First-principles data

Compound, Space group, System, Functional, Remark, Result, observed
FeSe, P6₃/mmc, -, v2-sregTM, -, net magnetization 1.0 μ_B/atom, -
SnC, P3m1, -, r2SCAN+D3(BJ), -, calculated E_g^dir 1.085 eV, -
Ti₂VSi₃, Amm2, (010)-plane biaxial strain: -0.5%, AM05, -, V/N 14 Å^3/atom, -
Y4Hf3Zr3O18, Cm, at 2.5 GPa, DD-r2SCANH, -, calculated electronic band gap 5.3 eV, -
NbMo₃Se₆Te₂, P3m1, (0001)-plane biaxial strain: +1.6%, rev-vdW-DF2, -, ΔE vs. the undeformed cell 6.122 meV/atom; average of the two in-plane principal stresses (tension taken as positive) 2.827 GPa, -
Zr4NO, Cmmm, -, MACE-MPA-0 (machine-learned potential), -, V/N 16 Å^3/atom, -
orthorhombic perovskite KNbO₃, -, -, DFT-LDA, -, calculated E_g^dir 2.913 eV, -
Zr2TiPd2Ni2As4, Pm, -3% biaxial strain in the (001) plane, PET-OMat-S+D3(BJ) (machine-learned potential), -, V/N 16 Å^3/atom, -
UCo₆Ge₆, P6/mmm, uniaxial strain ∥ [112̄0]: +2.4%, DFT (PBEsol), -, lattice parameter along the a axis 5.029 Å; c-axis lattice parameter 7.775 Å; ρ 9.868 g/cm³; average nearest-neighbor distance 2.437 Å; minimum distance from Co to its nearest neighbors 2.412 Å; longest Co bond length in the first coordination shell 2.677 Å, -
Lu6UO12, R-3, -, DFT (PBEsol), doubtful, orientationally averaged effective hole mass (harmonic average) 2.377 m0, -
Fe7Mn3PdNi3, P4mm, -, DFT (PBEsol), doubtful, bulk modulus B 206 GPa, -
L12 PdCu₃, -, uniaxial strain ∥ [111]: -1%, HSE06 hybrid DFT, -, calculated electronic band gap 0.0 eV, "unstrained PdCu3 (Fm-3m): band gap 0 eV (a metal, no gap)"
hcp Kr, P63/mmc, at 1.5 GPa, HSE06+D3, -, V/N 40 Å^3/atom, -
ordered In₂CS₀.₅Se₀.₅, I4̄, -, SOGGA, -, θ_D^el 297.8 K, -
CdZn₂SeTe₂, P3m1, -, r2SCAN meta-GGA, -, V/N 28 Å^3/atom, -
Rh₂FeSe₆, C2/m, -, AM05, "doubtful: the average over energy may be far from the value at the Fermi level itself, and can even change the other way", D(E) averaged from about 0.2 eV below to about 0.2 eV above E_F 0.366 states/eV per atom, -
NbCo₃Ge₂, P6₃/mmc, -, DFT (PBEsol), -, formation energy per atom -0.4 eV per atom, -
Ba₂Mg₆In, P3̄m1, -, r2SCAN meta-GGA, -, formation energy per atom -0.1 eV per atom, -
Co₄Ga, I4/m, -, MACE-MPA-0 (machine-learned potential), -, single-crystal elastic constant C44 112.0 GPa; Poisson's ratio (Voigt–Reuss–Hill average) 0.321; isotropic aggregate V_P 5.468 km/s; S-wave velocity of the polycrystalline material 2.809 km/s; θ_D^el 415.5 K, -
Na₂HgSiSSe₃, Cm, -, MACE-MPA-0 (machine-learned potential), -, formation energy per atom -0.7 eV per atom, -
C₈H₁₀, P2₁/c, -, HSE06+D3, -, minimum distance from H to its nearest neighbors 1.082 Å; longest H bond length in the first coordination shell 1.094 Å, -
Sr2HfNiO6, P4/mmm, -, PET-OMat-S (machine-learned potential), -, bulk modulus B 133 GPa, -
Ga₃Al₃Sb₂PAs₃, Cm, -, evGW0@PBEsol, -, calculated electronic band gap 1.3 eV, -
In₅AlP₃Sb₃, P3m1, -, optPBE-vdW, -, modulus of rigidity (Hill average) 22.86 GPa; E_Hill 58.76 GPa; single-crystal elastic constant C11 79.35 GPa; single-crystal elastic constant C12 31.08 GPa; single-crystal elastic constant C13 24.72 GPa; single-crystal elastic constant C33 90.74 GPa, -